First-principles data

According to r2SCAN+rVV10, Ir3 Pt1 Sc4 (No. 139) (remark: doubtful: it includes the strain energy of another functional's geometry) has a formation enthalpy of -1.18 eV/atom.
According to mBEEF, Al3 As1 B1 P3 (No. 25) has a formation enthalpy of -0.49 eV/atom.